Calculated properties

formula, symmetry, case, theory, remark, hole effective mass (harmonic mean over directions) [m_0]
fluorite hafnia, -, at 9 GPa, MS2, -, 0.697
AlBN2, P-6m2, at 6 GPa, rVV10, -, 1.730
orthorhombic CaCdS2O8, Amm2, +1.2% uniaxial strain along [100], DFT (LDA), doubtful, 3.211
monoclinic ScInAlN3, Cm, -, DFT-PBEsol, doubtful, 1.234